When LaNbO4 (space group P-4m2) is calculated with r2SCAN, the formation energy is -3.1 eV/atom.

We ran PBE+D3(BJ) on BiVS4 (space group P-6m2) and found that its formation energy is -0.3 eV/atom.

When Ta2Ti3CN4 (space group Cm) is calculated with PBEsol, the formation energy is -1.2 eV/atom.

We ran optB86b-vdW on ordered WSe1.5Te0.5 (space group P-6m2) (P3m1 order with 15% unlike pairs) (remark: doubtful: it includes the strain energy of another functional's geometry) and found that its formation energy is -0.4 eV/atom.

When BiInGa2O6 (space group P-3m1) is calculated with SevenNet-0+D3(BJ) (machine-learned potential), the formation energy is -1.7 eV/atom.

When Ba3HfTi2O9 (space group Amm2) is calculated with WC (remark: doubtful: it includes the strain energy of another functional's geometry), the formation energy is -3.3 eV/atom.

We ran PBEsol on ordered TlMg0.5Zn0.5H3 (space group Fm-3m) and found that its formation energy is 0.2 eV/atom.

We ran PBE on Hf3W3Si2C4 (space group P3m1) (remark: doubtful: it includes the strain energy of another functional's geometry) and found that its formation energy is -0.4 eV/atom.

We ran WC on LiPt2In3 (space group R3m) and found that its formation energy is -0.4 eV/atom.

When MoReS2Se2 (space group P-6m2) is calculated with r2SCAN+D3(BJ), the formation energy is -0.6 eV/atom.

When ordered AlIn0.5Ga0.5O3 (space group R3) is calculated with PBE (remark: doubtful: it includes the strain energy of another functional's geometry), the formation energy is -2.3 eV/atom.

We ran revPBE on TiNbC2 (space group P4/mmm) and found that its formation energy is -0.8 eV/atom.